Calculated properties

Calculations on Te in place of Ge or Si at the interface of Ge on Si(110) (1.59×10¹⁴ per cm²) with r²SCAN yield an energy at the substitutional site in the second Ge atomic layer relative to the main interface site of 0.00 eV and an E(Ge site, interior of Ge) − E(main interface site) of -0.04 eV. With r²SCAN, we obtain for Sn substituting for Si at the PtSi(110)/Si(111) interface (1.3×10¹⁴ per cm²) (remark: an idealized interface; this method failed its lab check) an E(Si site, interior of Si) − E(main interface site) of 0.91 eV, an energy for Si-site substitution in the sixth atomic plane of Si with respect to the main interfacial site of 0.87 eV, an E<sub>rel</sub> (substitutional, Si atomic layer 3, main interface site = 0) of 0.73 eV, a relative energy when substituting for Si in the first Si atomic layer (main interface site = 0) of 0.49 eV, an energy difference ΔE for Si-site substitution in the first PtSi atomic layer, measured from the main interface site of 0.00 eV and an energy at the Si site in bulk PtSi relative to the main interface site of 1.16 eV. Calculations on Se-for-Ge/Si substitution at the PtSi(110)/Si<sub>0.5</sub>Ge<sub>0.5</sub>(111) heterointerface (1.25×10¹⁴ per cm²) with HSE (remark: an idealized interface; the same calculation in r2SCAN failed its lab check) yield an energy at the Ge site in bulk Si<sub>0.5</sub>Ge<sub>0.5</sub> relative to the main interface site of 1.87 eV, an energy on the Si site in the third Si<sub>0.5</sub>Ge<sub>0.5</sub> atomic layer relative to the main interface site of 0.87 eV, an energy difference ΔE for Si-site substitution in the first PtSi atomic layer, measured from the main interface site of 0.00 eV and an energy at the Si site in bulk PtSi relative to the main interface site of 2.60 eV. Calculations on H_i at the TiC(111)/4H-SiC(000-1) interface (3.05×10¹⁴ per cm²) with HSE (remark: a lone dopant may differ; an idealized interface; the same calculation in r2SCAN failed its lab check on Si and Ge) yield a relative energy of the interstitial in the interior of 4H-SiC (main interface site = 0) of 1.96 eV, an energy change on moving from the main interface site to an interstitial site in the interface of 0.00 eV and an energy of an interstitial in bulk TiC relative to the main interface site of -0.19 eV. With HSE, we obtain for WSi<sub>2</sub>(110)/Si(001) interface with interstitial Cl (1.12×10¹⁴ per cm²) (remark: another sort of site lies lower; an idealized interface; the same calculation in r2SCAN failed its lab check) a relative energy of an interstitial in bulk silicon (main interface site as zero) of 2.82 eV, an energy change on moving from the main interface site to an interstitial site in the interface of 0.00 eV, an energy difference ΔE for Si-site substitution in the first WSi<sub>2</sub> atomic layer, measured from the main interface site of -0.07 eV and an energy of an interstitial in bulk WSi<sub>2</sub> relative to the main interface site of 8.73 eV. With r²SCAN, we obtain for Mn_Al or Mn_Ga at the Al<sub>0.5</sub>Ga<sub>0.5</sub>As/GaAs(001) interface (1.56×10¹⁴ per cm²) an energy at the Ga site in bulk GaAs relative to the main interface site of -0.02 eV, an energy on the Ga site in the eighth atomic layer of GaAs relative to the main interface site of -0.02 eV, an energy with respect to the main interfacial site when substituting for gallium in the fourth atomic layer of GaAs of 0.00 eV, an energy for Ga-site substitution in the second GaAs atomic layer with respect to the main interfacial site of 0.01 eV, an energy difference ΔE for Ga-site substitution in the first Al<sub>0.5</sub>Ga<sub>0.5</sub>As atomic layer, measured from the main interface site of 0.02 eV and an energy difference ΔE for Al-site substitution in the first Al<sub>0.5</sub>Ga<sub>0.5</sub>As atomic layer, measured from the main interface site of 0.01 eV. Calculations on the GeO<sub>2</sub>/Ge(001) heterojunction with C replacing an interfacial Ge atom (1.55×10¹⁴ per cm²) with HSE (remark: energies inside the oxide are probably several eV too high; an idealized interface; this method failed its lab check) yield an E(Ge site, interior of Ge) − E(main interface site) of 0.78 eV, an energy at the substitutional site in the second Ge atomic layer relative to the main interface site of 0.00 eV and an energy at the Ge site in bulk GeO<sub>2</sub> relative to the main interface site of 0.55 eV. Calculations on NiSi(101)/Si(111) interface with interstitial F (1.95×10¹⁴ per cm²) with r²SCAN (remark: another sort of site lies lower; a lone dopant may differ; an idealized interface; this method failed its lab check) yield a relative energy of an interstitial in bulk silicon (main interface site as zero) of 1.86 eV, an energy change on moving from the main interface site to an interstitial site in the interface of 0.00 eV, an energy difference ΔE for Si-site substitution in the first NiSi atomic layer, measured from the main interface site of -0.25 eV, an energy of an interstitial in bulk NiSi relative to the main interface site of 3.43 eV, an energy at the Si site in bulk NiSi relative to the main interface site of 3.12 eV and an energy at the Ni site in bulk NiSi relative to the main interface site of 3.15 eV.